DFT results

- MoOCl4(ads) → MoCl4(ads) + O(ads) on Mo3Si(110) (Si termination, Si precoverage 8.9 nm⁻²), supercell area of 1.35 nm²: rev-vdW-DF2 (remark: this method missed its lab check on clean surfaces' barriers; an adsorbed state may be short-lived; it may split as it lands; the surface itself rearranges; only an estimate, as no saddle converged) activation barrier from the adsorbed reactant 1.32 eV